Simulation summary

When the C interstitial at the asymmetric Σ75 (3 -4 0)/(2 -11 10) GB (θ = 52.2°) in CsCl-structured NiAl (ML-potential energy ranking 1 of 108 (1 = lowest energy), solute loading 0.81 atoms per nm²) is calculated with RPBE (remark: not checked against measurements; may depend on the cell's size), the segregation energy (segregated site minus most favorable site in bulk NiAl) is -1.70 eV.